DFT results

| Crystal | Symmetry | Case | Functional | Result |
|---|---|---|---|---|
| NiSbS | P213 | - | LDA | near-Fermi-level density of states (DOS, window half-width ≈ 0.4 eV) 0.476 states/eV per atom |
| rhombohedral MgScGaO4 | No. 160 | neutral O vacancy (V_O) (next to 1 Mg and 3 Sc), 28 atoms per supercell | PBE | calculated largest spacing between adjacent energy levels near the Fermi level 2.060 eV; calculated energy gap between occupied and unoccupied states 0.457 eV |
| WMoSe2Te2 | P-6m2 | neutral Te-on-Se antisite, 24-atom cell, from the pure elements | rev-vdW-DF2 | defect formation energy 0.58 eV |
| monoclinic Sn2Pb3Si3 | No. 6 | - | SevenNet-l3i5 (machine-learned potential) | arithmetic mean of the Voigt and Reuss shear moduli 10.98 GPa; E_VRH 30.17 GPa; highest phonon frequency at q = 0 for the cell used in the calculation 405.3 cm^-1; enthalpy of mixing ΔH_mix from the R3m end members SnSi3 and SnPb3 172.4 meV/atom |